| Compound | Symmetry | Functional | Elastic stiffness constant C33 [GPa] | Elastic stiffness constant C44 [GPa] | ν (Hill average) | Estimated Vickers hardness (empirical correlation) [GPa] | Aggregate compressional wave velocity VP [km s⁻¹] | S-wave velocity of the polycrystalline material [km s⁻¹] |
|---|---|---|---|---|---|---|---|---|
| Ga3NPAs | P3m1 | GGA-PBEsol | 197.0 | 44.03 | 0.290 | 6.693 | 5.423 | 2.950 |